Calculated properties

* MgCuZn2Se4 (I-42m): MACE-MPA-0 (machine-learned potential) bulk modulus 49 GPa
* Cu2HgSnS4 (I-42m), -2.4% uniaxial strain along [100]: HSE06 volume 21.5 Å³/atom
* MgBi2O6 (P-31m): r²SCAN (remark: without LO-TO splitting) highest zone-center phonon frequency 568 cm-1
* Mg7ZnGe4 (P-43m): WC calculated band gap 0.00 eV
* Pt6InSi (P4/mmm): HSE06 calculated band gap 0.00 eV
* CoCrN2 (P6_3mc), lattice fixed to that of CoMoN2: PBEsol net magnetic moment 0.23 μB/atom
* Ti2InGa (P4/mmm): optB86b-vdW volume 17.0 Å³/atom
* MnCu2Ga (Fm-3m): HSEsol lowest optical phonon at the zone centre (negative if imaginary) 141.9 cm⁻¹
* SrIrRh (Imma): r²SCAN volume 19.0 Å³/atom
* LaIr3Ge2 (P6/mmm): r²SCAN volume 17.7 Å³/atom
* CdZn3Se3Te (Pmm2): HISS calculated smallest direct gap 2.162 eV
* CaScNi2As2 (P-3m1): PET-OMat-S (machine-learned potential) volume 17.6 Å³/atom
* VMoS2Se2 (P-6m2): HSE06 (remark: doubtful: it includes the strain energy of another functional's geometry) formation energy -0.88 eV/atom
* Cd5S3Se2 (R3m): r²SCAN (remark: doubtful) lattice thermal conductivity along the c axis at 300 K 5.305 W/(m K)
* CeZrPd2Sb2 (P-3m1): MACE-MPA-0 (machine-learned potential) (remark: not the ground state) elastic constant C44 42.83 GPa, Poisson's ratio (Hill average) 0.317, longitudinal speed of sound in a polycrystal 4.067 km/s, transverse speed of sound in a polycrystal 2.106 km/s, elastic Debye temperature 250.6 K
* PbAt2 (P6_3mc), [11-20] axis strained uniaxially by -1.2%: CAM-B3LYP calculated band gap 4.53 eV
* Ba4PBiO (I4mm): HSE06 calculated smallest direct gap 1.151 eV, hole mass (harmonic mean over directions) 0.316 m_e
* CoCuIn3 (P3m1): HSE06 calculated band gap 0.00 eV
* Zr2Sn (I4/mmm): r²SCAN density of states within about 0.2 eV of the Fermi level 0.534 states/eV per atom, mean Fermi velocity 2.972 10⁵ m/s, Drude plasma energy (mean over directions) 2.514 eV, Drude plasma energy (in the basal plane) 2.167 eV, Drude plasma energy (along c) 3.094 eV, resistivity times mean free path, ρλ (mean over directions) 32.29 10⁻¹⁶ Ω m²
* Ni2PtCo (P4/mmm): PBEsol calculated band gap 0.00 eV
* CaAg2Se2 (I4/mmm), on the lattice of SrAg2Se2: HSE06 calculated smallest direct gap 0.952 eV, median energy of the optical transitions 4.632 eV
* ZnHfN2 (P3m1): MVS calculated smallest direct gap 3.292 eV
* FrCs3I4 (Cmmm), lattice fixed to that of FrCs3Br4: r²SCAN mean electronic relative permittivity 2.974, long-wavelength refractive index (mean over directions) 1.724
* Rh2IrSb (I4/mmm): PBEsol+SOC density of states within about 0.2 eV of the Fermi level 1.212 states/eV per atom